Computed values

crystal; space group; method; result
EuNaPS4; P21/m; DFT (r2SCAN); "shortest P–S distance 2.02 Å; shortest Na–S distance 2.93 Å; shortest Eu–S distance 2.95 Å"
Mo3Nb4Ti4; C2/m; DFT (r2SCAN); "shortest Nb–Mo distance 2.68 Å; shortest Ti–Mo distance 2.69 Å"
MgEuBaSb2; Cmc21; r²SCAN+rVV10; "shortest Mg–Sb distance 2.85 Å; shortest Eu–Sb distance 3.23 Å; shortest Ba–Sb distance 3.52 Å"
Ag5KCl8; P-1; r²SCAN+rVV10; "shortest Ag–Cl distance 2.49 Å; shortest K–Cl distance 3.24 Å"
Pt6CaB3; Cm; DFT (r2SCAN); "shortest Pt–B distance 2.13 Å; shortest Ca–B distance 2.74 Å"
MnNi6Rh2; C2/m; DFT (r2SCAN); "shortest Ni–Ni distance 2.46 Å; shortest Ni–Rh distance 2.51 Å; shortest Mn–Rh distance 2.56 Å"
CuPt2Nb; Pmmn; DFT (r2SCAN); "shortest Nb–Pt distance 2.66 Å; shortest Pt–Cu distance 2.73 Å"
MgTl3Li3Br8; R-3m; r²SCAN+rVV10; "shortest Mg–Br distance 2.70 Å; shortest Li–Br distance 2.74 Å; shortest Tl–Br distance 3.27 Å"
TmK2SbTe4; P2/m; r²SCAN+rVV10; "shortest Tm–Te distance 3.05 Å; shortest Sb–Te distance 3.08 Å; shortest K–Te distance 3.48 Å"
ScBi2Ba3O9; P-3m1; DFT (r2SCAN); "shortest Sc–O distance 2.10 Å; shortest Bi–O distance 2.11 Å; shortest Ba–O distance 2.98 Å"
Na2Mo2O7; P-1; DFT (r2SCAN); "shortest Mo–O distance 1.73 Å; shortest Na–O distance 2.26 Å"
Ra2HgF8; Immm; DFT (r2SCAN); "shortest Hg–F distance 2.00 Å; shortest F–F distance 2.57 Å; shortest Ra–F distance 2.73 Å"